Computed values

Crystal	Space group	Case	Theory	Result
BaMnAsF	P4/nmm	(100) surface, ending in BaMnAsF over BaMnAsF	r2SCAN meta-GGA	surface relaxation Δz of the outer As atoms (relative to the slab center, outward positive) -0.05 angstrom; surface relaxation Δz of the outer Ba atoms (relative to the slab center, outward positive) -0.10 angstrom; surface relaxation Δz of the outer Mn atoms (relative to the slab center, outward positive) -0.35 angstrom; surface relaxation Δz of the outer F atoms (relative to the slab center, outward positive) 0.09 angstrom
trigonal Rb$_3$ErP$_2$O$_8$ (10-10)	No. 164	top layer Rb (out of RbPO), then O, PO (out of RbPO) and 2 O	r2SCAN meta-GGA	surface relaxation Δz of the outer Rb atoms (relative to the slab center, outward positive) 0.14 angstrom
SnTe	Pnma	(100) surface, ending in Sn over Te	r²SCAN+rVV10	surface relaxation Δz of the outer Sn atoms (relative to the slab center, outward positive) -0.08 angstrom
monoclinic Mo$_6$AgTe$_6$ (2 0 -1)	No. 12	top layer Te, then Te and Mo	r²SCAN+rVV10	surface relaxation Δz of the outer Te atoms (relative to the slab center, outward positive) 0.01 angstrom
Sc4PSe2S	P2/m	(111) surface, ending in Sc4PSe2S over Sc4PSe2S	r2SCAN meta-GGA	surface relaxation Δz of the outer Se atoms (relative to the slab center, outward positive) 0.16 angstrom; surface relaxation Δz of the outer P atoms (relative to the slab center, outward positive) 0.14 angstrom; surface relaxation Δz of the outer S atoms (relative to the slab center, outward positive) 0.08 angstrom
Eu2SiN3	Cmce	(010) surface, ending in Eu over N	r2SCAN meta-GGA	surface relaxation Δz of the outer Eu atoms (relative to the slab center, outward positive) -0.09 angstrom
tetragonal Ga$_2$AuSc$_2$ (1 0 0)	No. 127	top layer a half layer of Au, then Ga	r2SCAN meta-GGA	surface relaxation Δz of the outer Au atoms (relative to the slab center, outward positive) -0.34 angstrom
tetragonal CuTi$_2$ (1 0 3)	No. 139	top layer CuTi2, then CuTi2	r2SCAN meta-GGA	surface relaxation Δz of the outer Ti atoms (relative to the slab center, outward positive) -0.02 angstrom; surface relaxation Δz of the outer Cu atoms (relative to the slab center, outward positive) -0.15 angstrom